Relaxed structures from a DFT study of the aqueous cleavage of the Si-C bond of SiF3-C≡CH (a cluster model of a low-k film, as made or after a plasma) by water; 3 further explicit waters

They can include metastable forms and fragments. Learned potentials proposed many of the starting structures.

The reactants' complex (2 C, 3 F, 9 H, 4 O and 1 Si atoms, singlet), relaxed in B3LYP-D4 in a continuum of water:
19
pbc="F F F"
C -3.01 0.194 -0.929
C -1.926 -0.04 -1.43
Si -0.343 -0.386 -2.163
F 0.569 0.908 -2.264
F 0.473 -1.47 -1.344
F -0.494 -0.947 -3.64
O -0.265 1.802 1.075
O 2.323 1.104 0.491
O -0.79 -0.769 1.893
O 1.894 -1.343 1.675
H -3.972 0.402 -0.483
H -0.56 0.896 1.344
H -0.858 2.057 0.352
H 2.461 1.075 -0.468
H 1.397 1.435 0.608
H 0.142 -1.09 1.805
H -1.291 -1.252 1.219
H 2.136 -0.512 1.195
H 2.114 -2.062 1.063

The products' complex (2 C, 3 F, 9 H, 4 O and 1 Si atoms, singlet), relaxed in B3LYP-D4 in a continuum of water:
19
pbc="F F F"
C -2.838 -0.333 -0.825
C -3.61 0.6 -0.887
Si 1.282 -1.473 0.81
F 1.234 -3.069 1.177
F 2.608 -1.292 1.862
F -0.054 -1.674 -0.202
O -0.691 1.523 0.343
O 0.376 -0.367 1.717
O 0.932 1.323 -1.563
O 2.17 -0.922 -0.501
H -2.121 -1.138 -0.755
H -1.571 1.225 0.012
H -0.036 1.525 -0.486
H -0.335 0.777 0.956
H 0.844 -0.003 2.485
H 1.571 2.053 -1.615
H -4.305 1.422 -0.948
H 3.091 -0.705 -0.291
H 1.454 0.528 -1.289

An intermediate (2 C, 3 F, 9 H, 4 O and 1 Si atoms, singlet), relaxed in B3LYP-D4 in a continuum of water:
19
pbc="F F F"
C -1.42 -2.349 0.828
C -0.463 -1.654 1.128
Si 0.986 -0.611 1.595
F 1.658 -0.812 0.027
F 0.38 -0.393 3.17
F 2.32 -1.329 2.219
O 0.976 1.053 1.327
O -0.066 1.909 -0.889
O 1.504 0.515 -2.354
O -2.27 0.595 -0.721
H -2.263 -2.969 0.568
H -0.97 1.422 -0.878
H 0.667 1.573 2.086
H 0.366 1.664 0
H 0.514 1.425 -1.586
H 1.077 0.002 -3.059
H 1.656 -0.121 -1.622
H -2.016 -0.229 -0.265
H -2.634 0.309 -1.575

The products' complex (2 C, 3 F, 9 H, 4 O and 1 Si atoms, singlet), relaxed in B3LYP-D4 in a continuum of water:
19
pbc="F F F"
C 0.303 -2.758 -0.053
C 0.706 -2.36 -1.125
Si -1.809 0.677 0.645
F -2.488 2.01 1.265
F -1.389 -0.504 1.67
F -3.281 -0.026 0.324
O 1.306 1.287 -1.881
O -1.292 0.691 -0.919
O 1.934 0.017 0.72
O -0.163 1.454 1.134
H -0.06 -3.117 0.897
H 1.648 -0.879 0.456
H 1.063 -2.005 -2.078
H 0.381 1.107 -1.613
H -1.912 0.327 -1.569
H 1.819 0.961 -1.122
H 2.53 -0.106 1.477
H 0.679 0.89 1.006
H 0.023 2.335 0.764

An intermediate (2 C, 3 F, 9 H, 4 O and 1 Si atoms, singlet), relaxed in B3LYP-D4 in a continuum of water:
19
pbc="F F F"
C 4.203 -0.684 0.525
C 3.023 -0.808 0.801
Si 1.247 -1.001 1.223
F 1.235 0.425 2.126
F 1.095 -2.38 0.265
F 0.84 -1.862 2.552
O -1.226 -1.193 -1.705
O -1.178 1.98 0.487
O -2.756 1.018 -1.671
O -0.01 -0.313 0.269
H 5.248 -0.574 0.28
H -0.489 -0.774 -0.56
H -1.763 -1.976 -1.508
H -0.604 2.755 0.367
H -1.639 2.131 1.328
H -2.263 1.482 -0.96
H -2.694 1.6 -2.445
H -1.867 -0.436 -1.807
H -0.402 0.61 0.434

An intermediate (2 C, 3 F, 9 H, 4 O and 1 Si atoms, singlet), relaxed in B3LYP-D4 in a continuum of water:
19
pbc="F F F"
C 0.689 1.568 -1.899
C 0.055 0.562 -1.625
Si -0.932 -0.989 -1.232
F -2.341 -0.418 -1.932
F -1.712 -2.339 -0.601
F -0.443 -1.823 -2.598
O -0.022 1.77 1.531
O -1.468 -0.154 0.425
O 0.608 -1.658 -0.316
O 2.006 -0.077 1.168
H 1.248 2.456 -2.144
H 0.045 2.561 0.971
H -0.314 2.088 2.401
H -0.932 0.586 0.84
H -1.743 -0.76 1.134
H 1.166 -1.043 0.281
H 0.454 -2.482 0.176
H 2.26 -0.492 2.008
H 1.377 0.641 1.409

A reactant or product on its own (2 C, 3 F, 1 H and 1 Si atoms, singlet), relaxed in B3LYP-D4 in a continuum of water:
7
pbc="F F F"
C 0.933 1.415 1.035
C 0.363 0.547 0.4
Si -0.474 -0.719 -0.526
F -0.299 -2.152 0.132
F -2.034 -0.447 -0.627
F 0.07 -0.829 -2.012
H 1.44 2.184 1.599
